compound; space group; system; method; remark; anisotropic ¹⁸⁷Re hyperfine constant b (A∥ = a + 2b) [MHz]
beta-Ga2O3; C2/m; Re on Ga's site, charge +3, spin 1/2, on the Ga site with 6 O at a mean 2.00 Å, about Cs symmetry, nucleus: Re with 6 O at 1.86 to 2.02 Å, part of the defect and with the most spin; PBEsol on HSE06 geometries; "transition-metal guests' couplings missed their lab check; the orbital term is left out, and may be large"; -224